Calculated properties

zincite (ZnO), Ag(Zn)–Al(Zn) center, charge state +1, C1 symmetry
functional: r²SCAN
⟨d(Al–O)⟩ over 4 O neighbors of the defect Al: 1.784 Å
total magnetic moment (spin contribution): 1 μB

cubic Y2O3 (space group Ia-3), Al(Y)–F(O) center, charge state 0, C1 symmetry
functional: HSE06 at r2SCAN's lattice
⟨d(Al–O)⟩ over 4 O neighbors of the defect Al: 1.853 Å
⟨d(F–Y)⟩ over 2 Y neighbors of the defect F: 2.274 Å